{"compound": "InP (F-43m) with Te on 1.56% of the P sites (3.1×10²⁰ cm⁻³)", "system": "periodic array of neutral dopants, at the undoped r2SCAN+rVV10 lattice, no spin-orbit coupling", "method": "r2SCAN meta-GGA", "remark": "the same calculation in HSE06 missed its lab check; the sampled k-points may miss some valleys", "Fermi level above the valence band edge [eV]": 1.894, "rise of the absorption edge [eV]": 0.891, "optical effective mass of the electrons [m_e]": 0.258, "unscreened plasma energy [eV]": 1.28}
{"compound": "3C-SiC (F-43m) with Te on 6.25% of the C sites (3.0×10²¹ cm⁻³)", "system": "periodic array of neutral dopants, at the undoped r2SCAN lattice, no spin-orbit coupling", "method": "r2SCAN meta-GGA", "remark": "the same calculation in HSE06 missed its lab check; the Fermi level is uncertain", "Fermi level above the valence band edge [eV]": 2.160}
{"compound": "ZnO (P63mc) with Ga on 2.08% of the Zn sites (8.8×10²⁰ cm⁻³)", "system": "periodic array of neutral dopants, at the undoped r2SCAN lattice, no spin-orbit coupling", "method": "r2SCAN meta-GGA", "remark": "the same calculation in HSE06 missed its lab check", "Fermi level above the valence band edge [eV]": 2.250, "rise of the absorption edge [eV]": 1.134, "optical effective mass of the electrons [m_e]": 0.437, "unscreened plasma energy [eV]": 1.67}
{"compound": "1.56 at.% As-substituted Si (Fd-3m, impurity density 7.7×10²⁰ cm⁻³)", "system": "periodic dopants in the neutral charge state, lattice vectors of the r2SCAN-relaxed undoped host, spin-orbit effects omitted", "method": "TASK on r²SCAN geometries", "remark": "the same calculation in HSE06 missed its lab check", "Fermi level above the valence band edge [eV]": 1.231, "optical effective mass of the electrons [m_e]": 0.358, "unscreened plasma energy [eV]": 1.73}
{"compound": "heavily bismuth-doped SiGe (F-43m, 1.5×10²¹ dopant atoms/cm³ on 6.25% of the silicon sites)", "system": "ordered alloy phase, periodic dopants in the neutral charge state, undoped r2SCAN lattice vectors, spin-orbit effects omitted", "method": "HSE06 on r²SCAN geometries", "remark": "this method missed its lab check; the sampled k-points may miss some valleys", "Fermi level above the valence band edge [eV]": 1.307, "optical effective mass of the electrons [m_e]": 0.380, "unscreened plasma energy [eV]": 2.31}
{"compound": "InGaZnO4 (space group R3m) doped with 1.4×10²¹ cm⁻³ Ge on 11.1% of the Ga sites", "system": "layered Ga/Zn ordering, periodically repeated neutral impurities, r2SCAN lattice of the pure host crystal, spin-orbit coupling not included", "method": "r2SCAN meta-GGA", "remark": "the same calculation in HSE06 missed its lab check", "Fermi level above the valence band edge [eV]": 3.010, "rise of the absorption edge [eV]": 1.273, "optical effective mass of the electrons [m_e]": 0.464, "unscreened plasma energy [eV]": 2.01}
{"compound": "3C-SiC (F-43m) with Te on 1.56% of the C sites (7.6×10²⁰ cm⁻³)", "system": "periodic array of neutral dopants, at the undoped r2SCAN lattice, no spin-orbit coupling", "method": "HSE06 on r²SCAN geometries", "remark": "this method missed its lab check; the Fermi level is uncertain", "Fermi level above the valence band edge [eV]": 2.552}
{"compound": "F-43m 3C-SiC with P impurities filling 3.7% of the C sites (N_P = 1.8×10²¹ cm⁻³)", "system": "periodic dopants in the neutral charge state, lattice vectors of the r2SCAN-relaxed undoped host, spin-orbit effects omitted", "method": "TASK on r²SCAN geometries", "remark": "the same calculation in HSE06 missed its lab check", "Fermi level above the valence band edge [eV]": 2.546, "optical effective mass of the electrons [m_e]": 0.358, "unscreened plasma energy [eV]": 2.62}
{"compound": "P-doped 3C-SiC (F-43m, 7.6×10²⁰ cm⁻³, 1.56% of C sites substituted)", "system": "periodic dopants in the neutral charge state, lattice vectors of the r2SCAN-relaxed undoped host, spin-orbit effects omitted", "method": "LAK on r²SCAN geometries", "remark": "the same calculation in HSE06 missed its lab check", "Fermi level above the valence band edge [eV]": 2.439, "optical effective mass of the electrons [m_e]": 0.350, "unscreened plasma energy [eV]": 1.73}
{"compound": "4H-SiC (P63mc) with As on 2.78% of the C sites (1.3×10²¹ cm⁻³)", "system": "periodic array of neutral dopants, site beside 4 Si (hexagonal), at the undoped r2SCAN lattice, site symmetry 3m, no spin-orbit coupling", "method": "TASK on r²SCAN geometries", "remark": "the same calculation in HSE06 missed its lab check; another form is close in energy, and other methods may prefer it", "Fermi level above the valence band edge [eV]": 3.062, "optical effective mass of the electrons [m_e]": 0.433, "unscreened plasma energy [eV]": 2.07}
{"compound": "SiGe (F-43m) with Sb on 3.7% of the Si sites (8.7×10²⁰ cm⁻³)", "system": "ordered alloy, periodic array of neutral dopants, at the undoped r2SCAN lattice, no spin-orbit coupling", "method": "r2SCAN meta-GGA", "remark": "the same calculation in HSE06 missed its lab check", "Fermi level above the valence band edge [eV]": 1.018, "optical effective mass of the electrons [m_e]": 0.379, "unscreened plasma energy [eV]": 1.78}
{"compound": "heavily tellurium-doped GaAs (F-43m, 1.4×10²¹ dopant atoms/cm³ on 6.25% of the arsenic sites)", "system": "periodic dopants in the neutral charge state, lattice vectors of the r2SCAN-relaxed undoped host, spin-orbit effects omitted", "method": "LAK on r²SCAN geometries", "remark": "the same calculation in HSE06 missed its lab check; the sampled k-points may miss some valleys", "Fermi level above the valence band edge [eV]": 2.104, "rise of the absorption edge [eV]": 0.757, "optical effective mass of the electrons [m_e]": 0.250, "unscreened plasma energy [eV]": 2.75}
{"compound": "P-4m2 phase of Si3Ge in which antimony substitutes for 12.5% of the germanium atoms (1.5×10²¹ dopants per cm³)", "system": "ordered alloy phase, periodic dopants in the neutral charge state, undoped r2SCAN lattice vectors, spin-orbit effects omitted", "method": "TASK on r²SCAN geometries", "remark": "the same calculation in HSE06 missed its lab check; the sampled k-points may miss some valleys", "Fermi level above the valence band edge [eV]": 1.284, "optical effective mass of the electrons [m_e]": 0.446, "unscreened plasma energy [eV]": 2.16}
{"compound": "Ge (Fd-3m) with Bi on 1.85% of the Ge sites (8.1×10²⁰ cm⁻³)", "system": "periodic array of neutral dopants, at the undoped r2SCAN lattice, no spin-orbit coupling, conduction band edge taken at L", "method": "HSE06 on r²SCAN geometries", "remark": "this method missed its lab check; the sampled k-points may miss some valleys", "Fermi level above the valence band edge [eV]": 1.116, "rise of the absorption edge [eV]": 0.438, "optical effective mass of the electrons [m_e]": 0.177, "unscreened plasma energy [eV]": 2.51}
{"compound": "β-Ga2O3 (C2/m) with Ta on 4.17% of the Ga sites (1.6×10²¹ cm⁻³)", "system": "periodic array of neutral dopants, site beside 6 O, at the undoped r2SCAN lattice, no spin-orbit coupling", "method": "LAK on r²SCAN geometries", "remark": "the same calculation in HSE06 missed its lab check", "Fermi level above the valence band edge [eV]": 4.660, "rise of the absorption edge [eV]": 1.428, "optical effective mass of the electrons [m_e]": 0.502, "unscreened plasma energy [eV]": 2.09}
{"compound": "heavily silicon-doped GaAs (F-43m, 1.4×10²¹ dopant atoms/cm³ on 6.25% of the gallium sites)", "system": "periodic dopants in the neutral charge state, lattice vectors of the r2SCAN-relaxed undoped host, spin-orbit effects omitted", "method": "r2SCAN meta-GGA", "remark": "the same calculation in HSE06 missed its lab check; the sampled k-points may miss some valleys", "Fermi level above the valence band edge [eV]": 1.732, "rise of the absorption edge [eV]": 0.891, "optical effective mass of the electrons [m_e]": 0.236, "unscreened plasma energy [eV]": 2.83}